compound, space group, system, functional, remark, result
MoCl5 adsorbed on bare β-Ga2O3(010), -, "coverage 0.73 per nm², reacted: split into MoCl3 (on O) and 2 × Cl (on Ga), 2 Mo-Cl bonds opened", r²SCAN+rVV10, "not checked against measurements; the surface is metastable, as it has a lower form; other products may be lower", reactive adsorption energy from the gas (negative if exothermic) -5.27 eV
MoO2Br2(ads) → MoO2Br(ads) + Br(ads) on Mo(321) at a H precoverage of 10.8 nm⁻², -, 1.11 nm² cell, harmonic transition-state theory on RPBE//rev-vdW-DF2, "it may split as it lands; a ligand has nearly left the adsorbed molecule; the layer rearranges into a higher form than its reference, and a lower one may exist; may be too fast, as any rise to the separated fragments isn't counted", log10 of the forward rate constant in s⁻¹ (200 °C) 10.3; log10 of the forward rate constant in s⁻¹ (300 °C) 10.6; log10 of the forward rate constant in s⁻¹ (400 °C) 10.9
outward diffusion of B at the W(110) surface, -, "1.8 B atoms/nm², from its most stable site up to 2.15 Å deep to that on the surface", r²SCAN+rVV10 on rescaled rev-vdW-DF2 geometries, not checked against measurements; a lower route may have been missed, overall barrier (without zero-point energy) 1.44 eV
F-terminated amorphous HfO2 (6.7 F nm⁻²), -, "surface Hf atom (bonded to 7 O, and to O of the adsorbate; 4.6 Å below the adsorbate-free surface's top heavy atom) beside reacted HCOOH (split into CHO2 (on Hf) and H (on O)), coverage 0.84 per nm²", r²SCAN on r²SCAN+rVV10 geometries, "one small patch, and a learned potential made the glass; the surface is metastable, as it has a lower form; other products may be lower", "Bader charge of Hf (ground state) 2.63 e; Bader charge of Hf (with the core hole, counting its charge) 2.78 e"
CdF2 (111), -, "reaction CdBr* + F* + HBr(g) → CdBr2* + HF(g) at a top Cd atom (originally bonded to 7 F), 1.50 nm² cell", HSE06-D3(BJ)//r²SCAN+rVV10, not checked against measurements, reaction energy of the ligand's uptake -1.15 eV
bare Ta(110), -, "C atom (bonded to H and 2 C, and to 2 Ta of the surface; one of 5 alike) of intact adsorbed aniline, coverage 0.81 per nm²", r²SCAN on r²SCAN+rVV10 geometries, -, "Bader charge of C (ground state) -0.25 e; Bader charge of C (with the core hole, counting its charge) -1.32 e; adsorbate's gain of Bader electrons with the core hole (which overstates the charge transfer) 0.79; range of the initial-state C 1s shifts over the like atoms (highest less lowest) 0.17 eV"
rutile (titania), -, "Ti-site Mg (Mg_Ti), net spin 0 μB at charge 0 and 1 μB at charge -1, in a metastable form at charge -1", DD-r²SCAN, the same atoms are lower as another defect; one charge is never the lowest (negative U); depends on the cell's size, mass-weighted displacement ΔQ between the charge states (0/-1) 1.69 amu^½ Å; largest displacement of an atom between the charge states (0/-1) 0.12 Å
bare monoclinic WO3(001), -, "etch step HF(g) → F (on 1 W) + H (on 1 O) (HF splitting its H-F bond, starting over W and O), 1.08 nm² cell", HSE06-D3(BJ)//r²SCAN+rVV10, not checked against measurements, activation barrier (from the adsorbed state) 0.25 eV; transition-state energy (relative to the separated reactants) -0.29 eV; overall barrier (largest rise from any state to a later one) 0.25 eV
amorphous In-Zn oxide (In:Zn = 1:1), -, "O atom (bonded to 1 In and 3 Zn; 2.98 Å from the defect) at an O vacancy (charge +2; the missing O was bonded to 3 In and 1 Zn; nearest metals Zn at 1.8 Å, In at 2.5 Å, In at 2.7 Å, In at 2.7 Å and Zn at 3.0 Å)", r²SCAN, "not checked against measurements; a learned potential made the glass; includes a lasting rearrangement of the glass; without the cell's charged background, about 0.2 eV higher per unit of positive charge; with the core hole its sign may differ", initial-state O 1s binding-energy shift (relative to its element's mean in the defect-free film) 1.04 eV; initial-state O 1s binding-energy shift (relative to the same atom without the defect) 0.29 eV
hydroxylated α-cristobalite SiO2(101) with 4.9 single silanols per nm², -, "reaction O-Ni(dmamp)* + H2O → O-Ni(OH)* + Hdmamp (co-reactant's ligand exchange; following O-H* + Ni(dmamp)2 → O-Ni(dmamp)* + Hdmamp; the grafted Ni is bonded to one O and one OH of the surface; dmamp = 1-dimethylamino-2-methyl-2-propoxo), 1.63 nm² cell", r²SCAN+rVV10, the reference surface isn't in its lowest form; the reference surface relaxed to a lower form, H-O distance at the transition state (a bond that the reaction forms) 1.16 Å; Ni-O distance at the transition state (a bond that the reaction forms) 1.90 Å; O-H distance at the transition state (a bond that the reaction breaks) 1.29 Å; Ni-O distance at the transition state (a bond that the reaction breaks) 1.86 Å; Ni-N distance at the transition state (a bond that the reaction breaks) 1.91 Å; lower bound on the transition state's imaginary frequency 959 cm-1
amorphous Ga-Zn-O with Ga:Zn = 1:1, -, "O atom (bonded to 4 Zn; 3.11 Å from the defect) at an O vacancy holding one H (charge +1; as H on metal; the missing O was bonded to 2 Ga and 2 Zn; nearest metals Ga at 1.8 Å, Ga at 2.1 Å, Zn at 2.4 Å, Zn at 2.4 Å and Zn at 3.5 Å)", r²SCAN, such values missed their lab check; a learned potential made the glass, quadrupole coupling C_Q of ¹⁷O -1.18 MHz; field-gradient asymmetry η 0.35
bixbyite yttrium(III) oxide, -, "Al-Al pair (Al_Y–Al_Y), charge 0, on the Y site with 6 O at 2.25 to 2.33 Å and the Y site with 6 O at 2.28 Å, atom: Al with 4 O at 1.82 to 1.89 Å, part of the defect", r²SCAN ΔSCF, "such values missed their lab check, which had only other elements", core-level Al 2p binding-energy shift (relative to Al on Y's site at charge 0) -0.36 eV; initial-state part of the Al 2p shift (relative to Al on Y's site at charge 0) -0.38 eV; final-state (screening) part of the Al 2p shift (relative to Al on Y's site at charge 0) 0.02 eV
MgZn7Se8, F-43m, "H on Se's site, an ordered alloy, on the 16e site with 3 Zn + 1 Mg neighbours at a mean 2.47 Å", DD-RSH-CAM, this method missed its lab check, transition level above valence band (+1/-1) 2.47 eV; transition level below conduction band (+1/-1) 0.73 eV
wurtzite aluminium nitride, -, "Al-site Na (Na_Al), charge -1, spin 1/2, about Cs symmetry, nucleus: N with 4 Al at 1.88 to 1.90 Å, 2.83 Å from the atom with the most spin, mean of 2 alike", PBEsol on HSE06 geometries, -, isotropic ¹⁴N hyperfine coupling a 2.14 MHz; axial ¹⁴N hyperfine coupling b (A∥ = a + 2b) 2.92 MHz; quadrupole coupling eQVzz/h of ¹⁴N -0.08 MHz; net spin on the atom (in its Voronoi cell) 0.053 electrons
cubic ordered AlSb0.125As0.875, F-43m, "As-site Te (Te_As), an ordered alloy, on the 24g site with 4 Al neighbours at a mean 2.47 Å", HSE, -, "distance from the Te atom to its nearest neighbour, Al (charge +1) 2.68 Å; displacement of the Te atom from the lattice site (charge +1) 0.01 Å"
hexagonal tantalum mononitride, P-62m, "molybdenum impurity atoms dissolved, rich limits set by the pure elements or spontaneous vacancies, ignoring other compounds", RPBE on r²SCAN geometries, the same calculation in r2SCAN missed its lab check; may not be converged with the cell's size; this route is in doubt, "equilibrium activation energy of diffusion by Ta vacancies, from its most stable site (Ta-rich) 5.97 eV; equilibrium activation energy of diffusion by Ta vacancies, from its most stable site (N-rich) 4.00 eV"